cubic Rb3Sb (Fm-3m): calculated and measured properties

Band gap
- calculated, DD-RSH-CAM with spin-orbit coupling: 1.47 eV
- calculated, PBEsol+D3: 0.49 eV
- calculated, PBEsol+D3(BJ): 0.81 eV
- calculated, HSEsol: 1.16 eV
- calculated, PBEsol: 0.53 eV
- calculated, GW (G0W0 from PBE): 1.11 eV
- calculated, LDA: 0.29 eV
- calculated, PBE+SOC: 0.38 eV
- calculated, GW (G0W0 from LDA): 1.07 eV
- calculated, r2SCAN: 1.04 eV
- calculated, HSE06@PBE: 1.08 eV
- calculated, PBE: 0.42 eV
- calculated, HSE06: 1.21 eV
- calculated, SCAN: 1.00 eV
- measured: 1.0 eV (cubic, Li3Bi type, p-type)

Lattice constant a
- calculated, r2SCAN: 8.85 Å
- calculated, PBEsol: 8.756 Å
- measured: 8.84 Å (BiF3 type)